Zr2TiPdSi4 (Pm) by r²SCAN → volume 17 Å³ per atom
W2MoSi6 (C222), -0.5% biaxial strain in the (001) plane by GGA-PBEsol → longest distance from W to its first shell of neighbours 2.647 Å, strain normal to the (001) plane 0.324 %
VMo2CrN4 (P-6m2) by GGA-PBE → computed band gap 0.0 eV
Ba4HfZr3O12 (Im-3m), +2% biaxial strain in the (001) plane by GLLB-SC (remark: doubtful) → hole mass (harmonic mean over directions) 1.548 m_e